compound	space group	case	functional	remark	result
Cs2CdS2	Ibam	-1.6% biaxial strain in the (010) plane	r2SCAN+D3(BJ)-ATM	-	mean electronic dielectric constant ε∞ 3.796; long-wavelength refractive index n∞ averaged over polarisation directions 1.948
Sr2ScBiO6	I4/m	-	MACE-MPA-0 (machine-learned potential)	-	minimum optical phonon frequency ω_min at the Γ point (imaginary modes negative) -90.81 cm-1
LaAu2Zn2	I4/mmm	+0.5% uniaxial strain along [001]	MACE-MPA-0 (machine-learned potential)	-	atomic volume 21.2 Å3/atom
KP3	I4/mcm	-	r2SCAN+D3(BJ)-ATM	without LO-TO splitting	highest optical phonon frequency at Γ 819 cm-1
NaSbO2	C2/c	-	PET-OMat-S (machine-learned potential)	-	minimum optical phonon frequency ω_min at the Γ point (imaginary modes negative) 29.02 cm-1
PtAuAg2	P4mm	-	MACE-MPA-0 (machine-learned potential)	-	modulus of rigidity (Hill average) 36.74 GPa; aggregate Young's modulus Y (VRH) 99.97 GPa; elastic stiffness constant C11 191.6 GPa; elastic stiffness constant C12 69.05 GPa; elastic stiffness constant C13 103.6 GPa; elastic stiffness constant C33 142.1 GPa
Ba4Ge3O10	I4/mmm	-	PBEsol+D3	-	computed minimum direct band gap 0.687 eV
Li2AlBSe4	I-4	-	PET-OMAD-S (machine-learned potential)	without LO-TO splitting	highest optical phonon frequency at Γ 569 cm-1